## A-type lanthanum oxide, Al_La defect, charge 0, C3 but nearly C3v symmetry
HSE06 at r2SCAN's lattice results
interatomic distance d_Al–O from the defect Al, averaged over 4 adjacent O atoms: 1.799 angstrom